First-principles data

r2SCAN predicts that trigonal Ti$_{6}$O in P$\bar{3}$1m has a magnetic moment of 0.00 μB/atom. r2SCAN+U predicts that monoclinic Cu$_{2}$FeF$_{6}$ in P2$_{1}$/c has a magnetic moment of 0.00 μB/atom. r2SCAN+rVV10 predicts that tetragonal YTaF$_{8}$ in P422 has a magnetic moment of 0.00 μB/atom. r2SCAN+rVV10 predicts that orthorhombic PdSnS$_{3}$ in Pbam has a magnetic moment of 0.00 μB/atom. r2SCAN+rVV10 gives monoclinic SbAsSe$_{4}$ in C2/m a magnetic moment of 0.00 μB/atom. r2SCAN gives rhombohedral Nb$_{3}$Mo$_{9}$Mn$_{8}$C$_{4}$ in R32 a magnetic moment of 0.00 μB/atom. r2SCAN+rVV10 predicts that triclinic CuSO$_{4}$·5H$_{2}$O in P$\bar{1}$ (remark: the magnetic order is undecided) has a magnetic moment of 0.05 μB/atom. r2SCAN gives hexagonal CoIn in P6/mmm a magnetic moment of 0.80 μB/atom. LAK predicts that BeSiP2 in I-42d has a magnetic moment of 0.00 μB/atom. r2SCAN+rVV10 gives monoclinic AsS in C2/m a magnetic moment of 0.00 μB/atom. r2SCAN gives triclinic La$_{3}$Hf$_{4}$N$_{3}$ in P1 (remark: the magnetic order is undecided) a magnetic moment of 0.00 μB/atom. r2SCAN gives rhombohedral Pd$_{3}$B$_{7}$O$_{13}$Br in R3 (remark: the magnetic order is undecided) a magnetic moment of 0.12 μB/atom.